* monoclinic ZrO$_2$ [P2$_1$/c], F$_{\mathrm{O}}$-Ti$_{\mathrm{Zr}}$, charge 0, spin 1/2, on the O site with 3 Zr at a mean 2.09 Å, about C1 symmetry, nucleus: Zr with 7 O at 2.07 to 2.26 Å, 3.41 Å from the atom with the most spin: r2SCAN on HSE06 geometries (remark: not checked against measurements) quadrupolar coupling constant of ⁹¹Zr -20.4 MHz